{"formula": "barium manganese fluoride (BaMnF4)", "sg": "#36", "xc": "r2SCAN+U", "compression modulus [GPa]": 58}
{"formula": "CaIn5O8", "sg": "#216", "xc": "G0W0@r2SCAN", "G0W0/r2SCAN relative band narrowing at EF [%]": -11, "occupied quasiparticle bandwidth from one-shot GW on r2SCAN [eV]": 2.63, "Z(EF) from r2SCAN-based G0W0": 0.631}
{"formula": "BiSc2O2", "sg": "#139", "case": "compare: mixture", "xc": "BEEF-vdW", "BEEF-vdW formation energy [eV/atom]": -2.537, "standard deviation σ_BEEF of the formation energy E_f [eV/atom]": 0.220, "spread of ΔE = E − E(competing-phase mixture) [meV/atom]": 26, "share of ensemble functionals that energetically favor it over the mixture of competing phases [%]": 17}
{"formula": "(21-34)-oriented Mg3WO6 surface", "sg": "#148", "xc": "r2SCAN+U", "surface energy per unit area [J/m^2]": 1.28}
{"formula": "SrCoAl4", "sg": "#51", "xc": "r2SCAN meta-GGA", "twice the first moment of the Eliashberg function α²F(ω) in r2SCAN [meV²]": 211, "Allen-Dynes logarithmic average frequency ωln calculated with the r2SCAN functional [meV]": 22.7, "pair-breaking current density in the absence of defects [MA/cm²]": 0.00}
{"formula": "kesterite-type Ag2ZnGeS4", "xc": "ensemble Monte Carlo (on r2SCAN's valleys corrected by HSE06)", "electron velocity roll-off from the peak field Ep to 2E_p [%]": 27, "electron peak velocity v_peak [10⁷ cm/s]": 1.657, "electric field to reach 90% of the maximum electron drift velocity [kV/cm]": 37, "longitudinal electron mobility (∥ E, Monte Carlo) [cm2/V·s]": 590, "electric field at peak electron drift velocity [kV/cm]": 51, "ensemble-averaged electron energy at a field strength of 100 kV/cm [eV]": 0.490}
{"formula": "FeRh4Si2", "sg": "#166", "xc": "r2SCAN meta-GGA", "shear modulus G [GPa]": 96, "elastic modulus (E) [GPa]": 252}
{"formula": "TlTbCl4", "sg": "#15", "xc": "HSE06 hybrid DFT", "remark": "4f levels left out", "calculated band gap [eV]": 5.57}